First-principles data

At the RPBE//r²SCAN+rVV10 level, a rearranged F-bearing amorphous HfO$_2$ surface at an adsorbed HF coverage of 5.0 nm⁻² (1.20 nm² cell) (remark: a rebuilt layer, which a real surface needn't reach; one patch of a glass that a learned potential made) shows a shift of the vacuum level from the unmodified surface (against the potential deep in the slab) of -0.08 eV.